DFT results

amorphous SiO2 with 4.1 OH/nm², reaction O-[C6H15Si]* + MoO2Cl2 → O-MoOCl2(O[C6H15Si])* at a full inhibitor layer of butyl(dimethylamino)dimethylsilane (bound by SiMe2(nBu)(NMe2) + H* → SiC6H15* + C2H7N; 2.1 per nm²), 1.45 nm² supercell by optB88-vdW//r2SCAN+rVV10 (remark: not checked against measurements; one patch of a glass that a learned potential made; the slab has a lower form) → TS energy relative to separated reactants 1.27 eV, E_a from the adsorbed state 1.95 eV, reaction energy to the adsorbed products, relative to the separated reactants -0.57 eV
clean Ru(0001) surface, reaction HfCp(NMe2)3 → Hf(C5H5)(NMe2)2* + NMe2* (HfCp(NMe2)3 = (cyclopentadienyl)tris(dimethylamido)hafnium) at a full inhibitor layer of methanethiol (bound by MeSH → CH3S* + ½ H2; 6.3 per nm²), less one molecule per cell,, 1.57 nm² supercell by rev-vdW-DF2//r2SCAN+rVV10 (remark: not checked against measurements; the inhibitors move aside, over an unknown barrier) → TS energy relative to separated reactants 1.72 eV, E_a from the adsorbed state 2.32 eV, inhibitor-induced shift in transition-state energy (inhibited minus uninhibited surface, each at its best site) 3.50 eV, reaction energy to the adsorbed products, relative to the separated reactants 1.64 eV
bare TiN(100) surface, reaction [C2H3O2]* + MoF6 → F* + [C2H3O2]MoF5* at a full inhibitor layer of acetic acid (bound by AcOH → C2H3O2* + ½ H2; 5.6 per nm²), less one molecule per cell,, 1.78 nm² supercell by optB88-vdW//r2SCAN+rVV10 (remark: not checked against measurements) → TS energy relative to separated reactants -1.48 eV, E_a from the adsorbed state 1.99 eV
bare W(110), reaction HfCp(NMe2)3 → C11H22HfN3* + H* (by C-H scission; HfCp(NMe2)3 = (cyclopentadienyl)tris(dimethylamido)hafnium) at a full inhibitor layer of benzotriazole (bound by benzotriazole → C6H5N3*; 2.0 per nm²), 1.48 nm² cell by rev-vdW-DF2//r2SCAN+rVV10 (remark: not checked against measurements; an unconfirmed saddle) → TS energy relative to separated reactants 0.07 eV, E_a from the adsorbed state 1.12 eV, inhibitor-induced shift in transition-state energy (inhibited minus uninhibited surface, each at its best site) 2.74 eV
NH2/NH-terminated amorphous Si3N4 (4.3 NH2/nm², 4.3 NH/nm²), reaction [C2F3O2]* + MoCl5 → Cl* + [C2F3O2]MoCl4 at a full inhibitor layer of CF3COOH (bound by CF3COOH + NH2* → C2O2F3* + NH3; 3.4 per nm²), 1.16 nm² supercell by rev-vdW-DF2//r2SCAN+rVV10 (remark: not checked against measurements; its edge-sharing tetrahedra may be unusually reactive; one patch of a glass that a learned potential made; the slab has a lower form) → TS energy relative to separated reactants 1.49 eV, E_a from the adsorbed state 1.99 eV, reaction energy to the adsorbed products, relative to the separated reactants -0.09 eV, ΔE_r for non-interacting reactants going to non-interacting products 0.22 eV
amorphous HfO2, reaction Hf-O + H2O → Hf-OH + H-O of one molecule with one Hf-O bond, at one 1.92 Å bond picked for a low transition state and for a low product, with the attacked Hf bonded to 7 O, and the leaving O to 2 Hf at an angle of 113° to the bond by r2SCAN+rVV10 (remark: barely checked against measurements; a learned potential made the glass; other bonds change too; probably about 0.2 eV too low, to judge by coupled cluster on molecules; the search is unsure in glasses with a metal; the attacked bond doesn't fully break) → transition state energy E_TS (referenced to the free gas and pristine glass) -1.12 eV, barrier height from the molecule's lowest-energy configuration adjacent to the bond 0.21 eV
non-crystalline TiO2, reaction Ti-O + HF → Ti-F + H-O of one molecule with one Ti-O bond, one site chosen for a low-lying TS, d(Ti–O) = 1.78 Å, ∠Ti–O–Ti = 131°, 5 O on the attacked Ti, 2 Ti on the leaving O by r2SCAN+rVV10 (remark: barely checked against measurements; a learned potential made the glass; other bonds change too; probably about 0.2 eV too low, to judge by coupled cluster on molecules; the search is unsure in glasses with a metal; the attacked bond doesn't fully break; the energy may include a settling of the glass) → transition state energy E_TS (referenced to the free gas and pristine glass) -0.21 eV
bare Cu(111), reaction [C2H5O]* + HfCl4 → Cl* + [C2H5O]HfCl3 at a full inhibitor layer of ethanol (bound by EtOH → C2H5O* + ½ H2; 4.7 per nm²), 1.48 nm² cell by rev-vdW-DF2//r2SCAN+rVV10 (remark: not checked against measurements; a lower path may exist; the top may be a constrained point on the way into the layer) → TS energy relative to separated reactants 0.09 eV
H-free amorphous silicon oxycarbide with 9 at.% C (Si42C10O64 model), reaction Si-C + H2 → Si-H + H-C of one molecule with one Si-C bond, Si–C 1.92 Å, one bond taken as typical, target Si linked to 2 O and 2 C, outgoing C linked to 4 Si at 100°/110°/113° to the bond by r2SCAN+rVV10 (remark: barely checked against measurements; the glass is a bond-switching model; other bonds change too; probably about 0.2 eV too low, to judge by coupled cluster on molecules) → transition state energy E_TS (referenced to the free gas and pristine glass) 3.03 eV, barrier height from the molecule's lowest-energy configuration adjacent to the bond 1.57 eV
amorphous Al2O3 with 7.2 OH/nm², reaction acetone → C3H5O* + H* (as an enolate), 1.11 nm² supercell by optB88-vdW//r2SCAN+rVV10 (remark: r2SCAN+rVV10 missed its lab check on barriers; a lower path may exist; one patch of a glass that a learned potential made; other bonds change too; the slab has a lower form) → TS energy relative to separated reactants -0.02 eV
clean Co(0001) surface, reaction [C5H7O2]* + HfCl4 → Cl* + [C5H7O2]HfCl3* at a full inhibitor layer of acetylacetone (enol) (bound by Hacac → C5H7O2* + ½ H2; 2.7 per nm²), 1.47 nm² supercell by rev-vdW-DF2//r2SCAN+rVV10 (remark: not checked against measurements; from a constrained structure, not a true saddle) → TS energy relative to separated reactants -0.64 eV
clean Mo(110) surface, reaction Hf(NMe2)4 → C8H23HfN4* + H* (by C-H scission; Hf(NMe2)4 = tetrakis(dimethylamido)hafnium) at a full inhibitor layer of (dimethylamino)trimethylsilane (bound by SiMe3(NMe2) → SiC5H14N* + ½ H2; 2.0 per nm²), less one molecule per cell,, 1.54 nm² supercell by rev-vdW-DF2//r2SCAN+rVV10 (remark: not checked against measurements; its electronic state is in doubt) → TS energy relative to separated reactants -1.72 eV, E_a from the adsorbed state 0.30 eV, inhibitor-induced shift in transition-state energy (inhibited minus uninhibited surface, each at its best site) 1.10 eV
amorphous Ta2O5 with 4.7 OH/nm², reaction MoCl5 → MoCl4* + Cl* at a full inhibitor layer of aniline (bound by aniline + OH* → C6H6N* + H2O; 3.9 per nm²), 1.27 nm² supercell by rev-vdW-DF2//r2SCAN+rVV10 (remark: not checked against measurements; from a constrained structure, not a true saddle; its electronic state is in doubt; one patch of a glass that a learned potential made; the constraint may raise the top; the slab has a lower form) → TS energy relative to separated reactants 1.69 eV
low-k organosilicate glass (SiCOH) with a 1:1 CH3:Si ratio (Si22C22O33H66 supercell), reaction Si-O + NH3 → Si-NH2 + H-O of one molecule with one Si-O bond, for one 1.63 Å Si–O bond selected for low transition-state energy, attacked Si coordinated by 3 O and 1 C, leaving O by 2 Si, Si–O–Si angle 140° by PBE0-D3(BJ) on r2SCAN+rVV10 geometries (remark: barely checked against measurements; the glass is a bond-switching model; probably about 0.2 eV too low, to judge by coupled cluster on molecules) → transition state energy E_TS (referenced to the free gas and pristine glass) 1.06 eV
amorphous carbon-doped silicon oxide (SiCOH) with a methyl/Si molar ratio of two thirds (represented by Si27C18O45H54), reaction Si-O + HF → Si-F + H-O of one molecule with one Si-O bond, for one 1.64 Å Si–O bond selected for low transition-state energy, attacked Si coordinated by 3 O and 1 C, leaving O by 2 Si, Si–O–Si angle 127° by rev-vdW-DF2 on r2SCAN+rVV10 geometries (remark: barely checked against measurements; the glass is a bond-switching model; probably about 0.2 eV too low, to judge by coupled cluster on molecules) → transition state energy E_TS (referenced to the free gas and pristine glass) 0.62 eV, barrier height from the molecule's lowest-energy configuration adjacent to the bond 0.98 eV